First-principles data

Compound & Symmetry & System & Method & Remark & Result \\
\hline
ZnGaSbS & R3m, #160 & - & PET-OMat-S (machine-learned potential) & without LO-TO splitting & highest zone-center phonon frequency 286 cm⁻¹ \\
Hf2Pt3Cu3 & Pmmm, #47 & pressurized to 3 GPa & PET-OMAD-S (machine-learned potential) & - & volume 15 Å³ per atom \\
C14H10Ga2Cl4O4 & P-1, #2 & - & DFT (LDA) & doubtful & mean electron effective mass 5.87 electron masses \\
Co2Pt3 & C2/m & - & DFT (PBEsol) & - & density of states within about 0.2 eV of the Fermi level 1.090 states/eV per atom; spin polarisation near the Fermi level -48.82 %; largest spin moment on one atom 1.895 μB \\
C6H6In2F2Se4 & P-1 & at 1 GPa & HSE06+D3 & - & density 3.451 g/cm³; mean distance to the nearest neighbour 1.431 Å; mean distance from the Se site to its first shell of neighbours 1.471 Å \\
TaNb3Pd2Si4 & Cm & - & DFT (PBEsol) & - & formation energy -0.7 eV per atom \\
TiPtSi2 & Pmmm, #47 & - & DFT (r2SCAN) & - & lattice constant a 3.525 Å; lattice constant b 3.802 Å; lattice constant c 4.220 Å; density 8.781 g/cm³; mean distance to the nearest neighbour 2.592 Å; shortest distance from Ti to its first shell of neighbours 2.592 Å \\
Pt3Pd2Cu & P-3m1, #164 & pressurized to 9 GPa & DFT (r2SCAN) & - & volume 14 Å³ per atom \\
La2Y3LuO9 & P3m1, #156 & (10-10) in-plane biaxial strain of -0.8% & hybrid DFT (HSE06) & - & calculated smallest direct gap 5.538 eV; energy relative to the unstrained cell 0.558 meV/atom; mean in-plane stress, positive in tension -0.714 GPa \\
CH7F5N6O2S & P-1, #2 & - & CHGNet 0.3.0+D3(BJ) (machine-learned potential) & doubtful: it relaxed to a cell whose proportions differ from the given one's by over 8%; without LO-TO splitting & highest zone-center phonon frequency 3551 cm⁻¹ \\
Zr3Ir4Ge4 & Immm, #71 & - & PET-OMat-S (machine-learned potential) & - & lowest optical phonon at the zone centre (negative if imaginary) 65.49 cm⁻¹ \\
IrAuCd2In2 & P4/mmm, #123 & - & OFR2 & - & density of states within about 0.4 eV of the Fermi level 0.456 states/eV per atom \\